## MgB2SnO6 [R-3]
r²SCAN results
remark: doubtful
hole effective mass m_h* harmonically averaged over directions: 2.378 m_0

## Al8As7Sb [Pm], uniaxially strained by +1.2% along [010]
HSEsol results
calculated E_g: 1.89 eV